r2SCAN on HSE06 geometries predicts that an yttrium substitutional on aluminum in aluminum nitride (charge +1, spin 1/2, about Cs symmetry, nucleus: Al with 4 N at 1.87 to 1.90 Å, 4.53 Å from the atom with the most spin, mean of 2 alike) has an e²qQ/h of ²⁷Al of -2.60 MHz and a net unpaired spin inside the atomic Voronoi polyhedron of 0.005 electrons. PBEsol on HSE06 geometries gives the calcium–calcium complex (Ca_Al–Ca_Al) in sapphire (alumina) (charge -1, spin 1/2, about C1 symmetry, nucleus: Al with 6 O at 1.82 to 1.97 Å, 1.92 Å from the atom with the most spin) an e²qQ/h of ²⁷Al of 3.85 MHz and a net unpaired spin inside the atomic Voronoi polyhedron of -0.005 electrons.